Simulation summary

crystal, system, functional, remark, binding energy offset of the hafnium 4f7/2 photoemission peak from the substrate's own peak [eV]
"hydroxylated monoclinic HfO2(-111), with 2.3 terminal OH and 2.3 bridging OH per nm²", "surface Hf atom (bonded to 6 O, and to O of the adsorbate; 1.5 Å below the adsorbate-free surface's top heavy atom) beside the adsorbed product of the step O-HfBr3* + H2O → O-HfBr2(OH)* + HBr (earlier: HfBr4 binds at O-H and loses Br as HBr), coverage 0.76 per nm²", PBEsol ΔSCF on r²SCAN+rVV10 geometries, "its lab check passed, but had no case like this; the product may have lower forms; less sure for a transition metal in a compound", 0.15